Simulation summary

TaPtSe5 [Cmcm] by r2SCAN+rVV10 → reflectance (λ = 450 nm) 42 %, reflectance (λ = 550 nm) 41 %, reflectance (λ = 633 nm) 42 %, reflectance (λ = 650 nm) 42 %
Au2Ga [P2_1/m] by r2SCAN meta-GGA → reflectance (λ = 450 nm) 64 %, reflectance (λ = 550 nm) 66 %, reflectance (λ = 633 nm) 67 %, reflectance (λ = 650 nm) 67 %
Ta2PdSe4S2 [C2/m] by r2SCAN+rVV10 → reflectance (λ = 450 nm) 34 %, reflectance (λ = 550 nm) 36 %, reflectance (λ = 633 nm) 34 %, reflectance (λ = 650 nm) 34 %
Mg4IrAg [C2/m] by r2SCAN meta-GGA → reflectance (λ = 450 nm) 56 %, reflectance (λ = 550 nm) 54 %, reflectance (λ = 633 nm) 58 %, reflectance (λ = 650 nm) 59 %
Zr3Mn2Ga [P4/mmm] by r2SCAN meta-GGA → reflectance (λ = 450 nm) 49 %, reflectance (λ = 550 nm) 60 %, reflectance (λ = 633 nm) 60 %, reflectance (λ = 650 nm) 60 %
Hf2TiAl [Pmma] by r2SCAN meta-GGA → reflectance (λ = 450 nm) 51 %, reflectance (λ = 550 nm) 56 %, reflectance (λ = 633 nm) 58 %, reflectance (λ = 650 nm) 59 %
Y4C2BiSb [P-6m2] by r2SCAN meta-GGA → reflectance (λ = 450 nm) 48 %, reflectance (λ = 550 nm) 51 %, reflectance (λ = 633 nm) 49 %, reflectance (λ = 650 nm) 49 %
La2EuSi2 [P4/mbm] by r2SCAN meta-GGA → reflectance (λ = 450 nm) 45 %, reflectance (λ = 550 nm) 46 %, reflectance (λ = 633 nm) 50 %, reflectance (λ = 650 nm) 50 %
Sc2MgGa2 [P4/mbm] by r2SCAN meta-GGA → reflectance (λ = 450 nm) 48 %, reflectance (λ = 550 nm) 54 %, reflectance (λ = 633 nm) 55 %, reflectance (λ = 650 nm) 55 %
Ca3Ag4In4 [Immm] by r2SCAN meta-GGA → reflectance (λ = 450 nm) 60 %, reflectance (λ = 550 nm) 60 %, reflectance (λ = 633 nm) 59 %, reflectance (λ = 650 nm) 59 %
TaVC [P3m1] by r2SCAN meta-GGA → reflectance (λ = 450 nm) 50 %, reflectance (λ = 550 nm) 51 %, reflectance (λ = 633 nm) 52 %, reflectance (λ = 650 nm) 53 %
Hf3ZrAl8 [P3m1] by r2SCAN meta-GGA → reflectance (λ = 450 nm) 55 %, reflectance (λ = 550 nm) 55 %, reflectance (λ = 633 nm) 55 %, reflectance (λ = 650 nm) 55 %